DFT results

r2SCAN+rVV10 gives an orthorhombic (Pca2_1) Hf0.5Zr0.5O2(001) ferroelectric capacitor with W(110) electrodes at zero bias (8 cation planes thick, ordered alloy, bcc W strained to fit the film, abrupt single-domain model, polarization counted from cubic fluorite, with Mo in place of the metal of the electrode's first plane at its top interface, at the top electrode) (remark: this method missed its lab check; includes any change in the interface's bonding) a change in electron Schottky barrier height on polarization reversal (P away from minus toward the electrode) of 0.02 eV and an effective screening length of the metal–ferroelectric interface of 0.001 Å.